First-principles data

ZnSnS2 [P6_3mc, hexagonal] by r2SCAN+rVV10 → unit-cell parameter a 3.802 Å, unit-cell parameter c 14.89 Å, crystallographic density Dx 4.424 g/cm^3, mean nearest-neighbor separation 2.424 Å
Sn2MoZrS8 [C2/m, monoclinic] by HSE06 → density of electronic states g(E) within roughly 0.4 eV on either side of the Fermi level 0.223 states/eV per atom
Ga3AgSr [I4mm, tetragonal] by r²SCAN → ρ0 × λ (∥ c) 16.32 10⁻¹⁶ Ω m²
GaLa2Ca [P4mm, tetragonal] by PET-MAD-S 1.6 (machine-learned potential) → elastic stiffness constant C44 23.94 GPa, Poisson's ratio (Hill) 0.291, polycrystalline longitudinal sound velocity 3.047 km/s, speed of sound (shear waves, polycrystal) 1.655 km/s, Debye temperature derived from elastic moduli 173.4 K
SrO4 (strontium superoxide) [C2/c, monoclinic] by r²SCAN → min. optical phonon freq. at Γ (imag. as negative) 63.82 cm⁻¹
CaYAu2Ga4 [Amm2] by r²SCAN → atomic volume 19.2 A^3/atom
Hf3N4 (hafnium(IV) nitride) [C2/m, monoclinic] by PBEsol (remark: doubtful) → average ε∞ 10.13, isotropically averaged refractive index n(λ → ∞) 3.183
Hf6TeSe3 [Amm2, orthorhombic] by LDA → density of electronic states g(E) within roughly 0.2 eV on either side of the Fermi level 0.393 states/eV per atom
Mo3WO12 [Cm], -2.4% biaxial strain in the (001) plane by PBEsol (remark: without LO-TO splitting) → highest Γ-point phonon frequency 1045 cm⁻¹
IrNbTaTi [F-43m, cubic], biaxially strained by -1% in the (001) plane by r²SCAN → crystallographic density Dx 13.36 g/cm^3, mean nearest-neighbor separation 2.748 Å, shortest Nb nearest-neighbour distance 2.748 Å, largest Nb–ligand distance in the first coordination shell 2.748 Å, (001) out-of-plane strain 0.923 %
CaSr2BaSe4 [Cmmm, orthorhombic] by HSE06 → computed VBM–CBM gap 2.89 eV
RbCs3Se2 [P-4m2, tetragonal] by optPBE-vdW → B0 13 GPa
AuNb [P4/mmm, tetragonal] by PET-OMat-S (machine-learned potential) → elastic stiffness constant C44 106.5 GPa, Poisson's ratio (Hill) 0.324, polycrystalline longitudinal sound velocity 4.441 km/s, speed of sound (shear waves, polycrystal) 2.268 km/s, Debye temperature derived from elastic moduli 290.1 K
In5P4Sb [I-4m2, tetragonal] by GW (G₀W₀@r2SCAN) → computed Eg (direct) 0.713 eV
Au2Ba [P6/mmm, hexagonal] by RPA@r2SCAN (remark: doubtful: it includes the strain energy of another functional's geometry) → heat of formation -0.72 eV/atom
MgCdZn2Te4 [P-4m2] by PBEsol → mh* (harmonic average over directions) 0.228 m_e, G_Hill 17.08 GPa, Hill Young's modulus EH 45.34 GPa, elastic stiffness constant C11 71.64 GPa, elastic stiffness constant C12 22.84 GPa
MgYScPt2 [I-4m2] by SevenNet-0 (machine-learned potential) → min. optical phonon freq. at Γ (imag. as negative) 56.83 cm⁻¹
AlTlCaS4 [Cmcm, orthorhombic] by PBEsol → atomic volume 24.1 A^3/atom
Ni3PdSi4 [Amm2, orthorhombic] by r²SCAN → resistivity ρ at 300 K 12.6 μΩ-cm
CdNaRbSe2 [I-4m2, tetragonal] by EV93 → mh* (harmonic average over directions) 0.696 m_e
TaV2N3 [R32] by PBEsol → density of electronic states g(E) within roughly 0.2 eV on either side of the Fermi level 0.113 states/eV per atom, G_Hill 252.8 GPa, Hill Young's modulus EH 613.0 GPa, elastic stiffness constant C11 638.9 GPa, elastic stiffness constant C12 217.4 GPa, elastic stiffness constant C13 150.7 GPa
In3GaTe2Se2 [R3m], +0.75% shear strain between [1-100] and [11-20] by PET-MAD-S 1.6+D3(BJ) (machine-learned potential) → energy difference ΔE with respect to the unstrained lattice 0.075 meV atom⁻¹, shearing stress (τ) 0.135 GPa
half-Heusler lithium zinc arsenide [F-43m, cubic], at 4.5 GPa by PBEsol (remark: doubtful) → static εr 15.8; vs observed: LiZnAs (zincblende, F-43m) at ambient pressure: static permittivity 10
HfSn3S3Se5 [P3m1] by LDA (VWN) → mh* (harmonic average over directions) 0.555 m_e